gaseous Ni(NMe2), name: (dimethylamido)nickel by B2GP-PLYP-D3(BJ)//ωB97X-D3(BJ) (remark: not checked against measurements; spin-contaminated; an electronic state is unsure) -> vertical electron affinity 0.87 eV